| compound | symmetry | theory | formation energy per atom [eV/atom] |
|---|---|---|---|
| antimony oxysulfide | P2₁/c | r2SCAN+D4 | -0.58 |